WLiO$_3$ (R3c, No. 161)
functional: DFT (r2SCAN)
formation enthalpy: -2.28 eV atom⁻¹

Mo$_{16}$Mg$_8$O$_{31}$N (Cm, No. 8)
functional: r2SCAN+U
formation enthalpy: -2.17 eV atom⁻¹